DFT results

r2SCAN run on AlAu₅Cu₂ (Pbam) finished: average interband contribution to Im(ε) in the 800–2500 nm range = 35
r²SCAN+rVV10 run on MnAgRbSe₂ (Cmme) finished: average electron effective mass = 0.59 m_0
r2SCAN run on Ni₁₂CoSb₃ (P4/mmm), 121Sb Mössbauer resonance finished: ⟨δ⟩ relative to InSb = 3.01 mm/s
r²SCAN+rVV10 run on RhCaBa₂ (Immm) finished: K = 12.9 GPa
r²SCAN+rVV10 run on As₂Te₂Se (R3̄m) finished: elastic modulus c11 = 106 GPa, elastic modulus c12 = 21.7 GPa, elastic modulus c13 = 17.8 GPa, elastic modulus c33 = 36.2 GPa, elastic modulus c44 = 15.0 GPa, elastic modulus c14 = -8.1 GPa
r²SCAN+rVV10 run on RbLiGa2Cl8 (R-3) finished: hull distance = 0.0 meV atom⁻¹, E_coh per atom = 3.32 eV per atom, ρ = 2.86 g/cc
r2SCAN run on Sc₄Sb₃Se (Pmm2) finished: first-neighbor distance r(Sc–Se) = 2.87 Å, first-neighbor distance r(Sc–Sb) = 2.90 Å
r2SCAN run on CuMg₃Ca₄ (P4/mmm) finished: first-neighbor distance r(Ca–Cu) = 3.12 Å, first-neighbor distance r(Ca–Mg) = 3.43 Å